HSE06 on r2SCAN geometries run on In₂O₃ (amorphous), O atom (bonded to 4 In; 3.53 Å from the defect) at interstitial H (charge -1; as a hydroxyl; nearest metals In at 2.7 Å, In at 2.8 Å, In at 2.9 Å, In at 3.0 Å and In at 3.1 Å) (remark: such values missed their lab check; a learned potential made the glass; it may ionize in a larger cell; metals trap two of the electrons, and in HSE06 such forms are almost never as stable as charge +1) finished: quadrupole coupling C_Q of ¹⁷O = 2.39 MHz
HSE06 on r2SCAN geometries run on a-In–Ga–Zn–O with cation ratio In:Ga:Zn = 4:2:3, O atom (bonded to 1 In, 1 Ga and 2 Zn at 1.87 to 2.31 Å), defect-free, quenched sample 4 (remark: such values missed their lab check; a learned potential made the glass) finished: quadrupole coupling C_Q of ¹⁷O = 3.04 MHz